Simulation summary

r2SCAN predicts that a Ba-on-Hf substitution in ordered Hf₀.₅Zr₀.₅O₂ [P-1, #2] (alloy with an ordered atomic arrangement) has a QTAIM charge of the Ba atom with the defect in the 0 charge state of 1.57 e and a QTAIM charge of the Ba atom with the defect in the -2 charge state of 1.52 e.

G0W0@ωB97X-D3(BJ)//ωB97X-D3(BJ) gives gaseous Rh(allyl)2 (name: bis(allyl)rhodium) (remark: not checked against measurements) an ionization energy of occupied level 7, counted from the highest, degenerate levels grouped of 9.2 eV, an ionization energy of occupied level 8, counted from the highest, degenerate levels grouped of 9.5 eV, an ionization energy of occupied level 9, counted from the highest, degenerate levels grouped of 10.1 eV, an ionization energy of occupied level 10, counted from the highest, degenerate levels grouped of 10.4 eV, an ionization energy of occupied level 11, counted from the highest, degenerate levels grouped of 10.5 eV and an ionization energy of occupied level 12, counted from the highest, degenerate levels grouped of 11.9 eV.